Computed values

Q: What does r2SCAN give for Y3TaPt12 in P4/mmm?
A: The elastic modulus c11 is 293 GPa, the elastic modulus c12 is 167 GPa, the elastic modulus c13 is 156 GPa, the elastic modulus c33 is 289 GPa, the elastic modulus c44 is 104 GPa and the elastic modulus c66 is 109 GPa.